* cubic RuSi in No. 221, free-standing (100) slab, 0.73 nm thick,, 5-layer slab, Si-terminated on both sides: DFT (r2SCAN) (remark: not checked against measurements; magnetic here, unlike the bulk, perhaps spuriously) energy per atom relative to the bulk crystal at 0 K (excess atoms referenced to diamond-structure Si) 0.486 eV atom⁻¹, 0 K surface excess energy per nominal area with a diamond-cubic silicon reservoir for off-stoichiometric atoms 2.29 J/m²
* bare Mo(110), MoO2Br2 adsorbed on a full inhibitor layer of (dimethylamino)trimethylsilane (bound by SiMe3(NMe2) → SiC5H14N* + ½ H2; 2.0 per nm²), 1.54 nm² cell: transition-state theory on rev-vdW-DF2//r²SCAN+rVV10 (remark: not checked against measurements; the inhibitors move aside, over an unknown barrier; with estimated vibrations) activation energy of non-dissociative desorption at 400 °C (Arrhenius) 4.28 eV, log10 k_des (k_des in s⁻¹) for desorption of the intact molecule at 250 °C -23.0, log10 k_des (k_des in s⁻¹) for desorption of the intact molecule at 400 °C -13.8, log10 k_des (k_des in s⁻¹) for desorption of the intact molecule at 550 °C -8.0
* layered hexagonal (held flat) Al0.75Sc0.25N with Ca on 12.5% of the cation sites and compensating vacancies on 4.17% of the N sites, stress-free, one quasi-random Al30Sc12Ca6N46 cell: HSE06 on r²SCAN+rVV10 geometries (remark: this method missed its lab check; an electronic state is unsure) calculated band gap Eg (counting any defect levels) 0.69 eV
* Si(111):H with one H on every atop site, band of the Si-H stretch of SiH bonded to three Si (3 modes per cell) at the reacting site after the step Si-H* + MoO2Cl2 → Si-MoO2Cl* + HCl, A_cell = 1.2 nm²: rev-vdW-DF2 (remark: the product may have lower forms) intensity-weighted harmonic frequency ΣI_iω_i/ΣI_i 2095 1/cm
* cyclo[C(CH3)CH2CH2CH2CH] adsorbed on Si-terminated ZrSi2(021) (axes c < a < b): rev-vdW-DF2 adsorption-induced change in zero-point energy 0 eV, q_Bader(ads) -1.18 e, ΔΦ (after minus before adsorption) at one adsorbate per 0.92 nm² -0.87 eV, highest unscaled harmonic adsorbate frequency ω_max 2997 1/cm
* activated complex of the insertion RhH(CO)4(g) + SiH2(g) → Rh(SiH3)(CO)4(g), step 1 of 2 on the singlet surface: ωB97X-D3(BJ) imaginary frequency magnitude 353 1/cm, Hirshfeld charge of the first reactant fragment 0.31 e
* gaseous CuCp(thf), name: (cyclopentadienyl)(tetrahydrofuran)copper: r²SCAN-D4//ωB97X-D3(BJ) (remark: not checked against measurements; the double hybrid and the other functionals disagree) IE_ad 6.25 eV
* third transition state in the aqueous oxidation of the In-Sb bond of InCl2(H2O)-SbH2 (a cluster model of InSb) by H2O2, 3 further explicit waters, etchant at 1 mol/L, multistep oxidation; at this point: In-Sb breaks: B3LYP-D4/C-PCM (remark: the vibrations don't confirm a saddle) In(central)–Sb(leaving) bond length 3.690 Å, imaginary frequency magnitude 16 1/cm